Computed values

Within DFT (PBEsol), ordered In0.2Ga0.4Al0.4Sb (space group No. 160) (+3.6% [11-20]/[1-100] shear strain) is found to have a mean distance to the nearest neighbour of 2.667 Å, a shortest distance from In to its first shell of neighbours of 2.749 Å and a longest distance from In to its first shell of neighbours of 2.814 Å.
A nanosheet of ordered Hg0.5Zn0.5Cl2 was studied in DFT (PBEsol), where its mean distance to the nearest neighbour equals 2.492 Å, its height between the outermost atoms equals 2.871 Å, its lattice constant a equals 3.685 Å, its lattice constant b equals 6.491 Å and its mean distance from the Cl site to its 3 nearest neighbours equals 2.567 Å.
lutetium tantalate (LuTaO4) (space group No. 115) was studied in DFT (PBE) (remark: doubtful), where its mean distance to the nearest neighbour equals 2.077 Å and its mean distance from the Lu site to its 4 nearest neighbours equals 2.137 Å.
TaPt3 (space group Pmmn) (-3% biaxial strain in the (001) plane, other dimensions held) was studied in r2SCAN meta-GGA, where its mean distance to the nearest neighbour equals 2.700 Å, its shortest distance from Pt to its first shell of neighbours equals 2.698 Å and its longest distance from Pt to its first shell of neighbours equals 2.823 Å.
TiO2 (space group Fm-3m) (on the lattice of ZrO2) was studied in DFT (PBE), where its mean distance to the nearest neighbour equals 2.216 Å and its mean distance from the Ti site to its 8 nearest neighbours equals 2.216 Å.
ordered MoS1.25Se0.25Te0.5 (space group No. 8) ((100) in-plane biaxial strain of +1.5%, no out-of-plane cell relaxation) was studied in rev-vdW-DF2, where its mean distance to the nearest neighbour equals 2.482 Å, its shortest distance from Mo to its first shell of neighbours equals 2.397 Å and its longest distance from Mo to its first shell of neighbours equals 2.731 Å.
Within DFT (PBEsol), Y2MnCoO6 (space group No. 187) ((11-20) in-plane biaxial strain of +2%, no out-of-plane cell relaxation) (remark: not the ground state) is found to have a mean distance to the nearest neighbour of 1.981 Å, a shortest distance from O to its first shell of neighbours of 1.863 Å and a longest distance from O to its first shell of neighbours of 2.047 Å.
Within DFT (PBE), TiTaRu4 (space group No. 216) (constrained to the TiTaNi4 lattice) is found to have a mean distance to the nearest neighbour of 2.517 Å and a mean distance from the Ru site to its 6 nearest neighbours of 2.384 Å.